{"compound": "bare Mo(110)", "system": "reaction Mo(MeCp)(CO)2(NO) → O* + C8H7MoNO2* (Mo(MeCp)(CO)2(NO) = dicarbonyl(methylcyclopentadienyl)(nitrosyl)molybdenum) at a full inhibitor layer of bis(dimethylamino)dimethylsilane (bound by SiMe2(NMe2)2 → SiC6H17N2* + ½ H2; 2.0 per nm²), less one molecule per cell,, 1.54 nm² cell", "method": "r2SCAN+rVV10", "remark": "not checked against measurements", "reaction energy with the products still adsorbed, referenced to the separated reactants [eV]": -10.74}
{"compound": "reaction RuCp2* + O* → Ru(cyclo[CCHCHCHCH])(Cp)* + OH* on Ru(10-15)", "method": "RPBE//rev-vdW-DF2", "remark": "this method puts whole depositions too far uphill", "ΔEr (each adsorbed species calculated separately) [eV]": -1.02}
{"compound": "methylated amorphous SiO2 with 2.8 Si-CH3/nm² and 1.4 OH/nm² (model of SiOCH)", "system": "reaction OH* + ethanedithiol → C2H5S2* + H2O (ethanedithiol = 1,2-ethanedithiol), 1.45 nm² cell", "method": "rev-vdW-DF2//r2SCAN+rVV10", "remark": "not checked against measurements; one patch of a glass that a learned potential made; the slab may have a lower form", "reaction energy with the products still adsorbed, referenced to the separated reactants [eV]": 0.02, "reaction energy from the separated reactants to the separated products [eV]": 0.23, "by-product desorption energy [eV]": 0.21}